Simulation summary

- reaction Rh(C2H4)2(acac)* → Rh(C2H4)(acac)* + C2H4* on Rh(111) precovered with 5.7 NH per nm², 1.57 nm² cell, acac: acetylacetonate: harmonic transition-state theory on r²SCAN+rVV10//rev-vdW-DF2 (remark: the same calculation in rev-vdW-DF2 missed its lab check on clean surfaces' barriers; the barrier may be far too high, as the path may not begin at the reactant's lowest pose; DFT didn't follow the whole path; the slab's lower magnetic state isn't used; may be too fast, as any rise to the separated fragments isn't counted) log10 of the rate constant of the forward reaction in s⁻¹ at 200 °C 4.1, log10 of the rate constant of the forward reaction in s⁻¹ at 300 °C 5.6, log10 of the rate constant of the forward reaction in s⁻¹ at 400 °C 6.6
- the reaction MoCp(CO)2(NO)* → Mo(CO)2(NO)* + (Cp)* on Mo(110) precovered with 4.6 NH per nm², 1.75 nm² cell: harmonic transition-state theory on RPBE//rev-vdW-DF2 (remark: an adsorbed state may be short-lived; the barrier may be far too high, as the path may not begin at the reactant's lowest pose; DFT didn't follow the whole path; may be too fast, as any rise to the separated fragments isn't counted) log10 of the rate constant of the forward reaction in s⁻¹ at 200 °C -13.5, log10 of the rate constant of the forward reaction in s⁻¹ at 300 °C -8.7, log10 of the rate constant of the forward reaction in s⁻¹ at 400 °C -5.4
- reaction Co(EtCp)2* → Co(EtCp)* + (EtCp)* on Si-terminated CoSi2(111) precovered with 16.1 Si per nm², supercell area of 1.49 nm²: harmonic transition-state theory on rev-vdW-DF2 (remark: this method missed its lab check on clean surfaces' barriers; DFT didn't follow the whole path; may be too fast, as any rise to the separated fragments isn't counted) log10 of the rate constant of the forward reaction in s⁻¹ at 200 °C -4.8, log10 of the rate constant of the forward reaction in s⁻¹ at 300 °C -1.5, log10 of the rate constant of the forward reaction in s⁻¹ at 400 °C 0.9, log10 of the fraction of gas-phase collisions with the surface that lead to reaction at 300 °C -6.7
- reaction Al(N(CH3)2)2(CH3O)* → Al(N(CH3)2)(CH3O)* + N(CH3)2* on Al-terminated D023-ZrAl3(110): harmonic transition-state theory on optB88-vdW//rev-vdW-DF2 (remark: the same calculation in rev-vdW-DF2 missed its lab check on barriers) log10 of the rate constant of the forward reaction in s⁻¹ at 200 °C 6.1, log10 of the rate constant of the forward reaction in s⁻¹ at 300 °C 7.6, log10 of the rate constant of the forward reaction in s⁻¹ at 400 °C 8.6, common logarithm of the rate constant of the back reaction in s⁻¹ per site, at 300 °C and unit coverages 6.9, log10 of the fraction of gas-phase collisions with the surface that lead to reaction at 300 °C 0.0